[DFT-r2SCAN] BaNd2PtO5(100) [P4/mbm], outermost layer Nd, subsurface 2 O, from the bulk band edges (remark: 4f levels left out): ionization potential = 3.39 eV
[r2SCAN with HSE06 band edges] MgZn4S5 [P3m1], Al on Mg's site, site 1a at 0 0 0.2: (0/+) donor level above the valence band = 3.40 eV, (0/+) donor level below the conduction band = 0.05 eV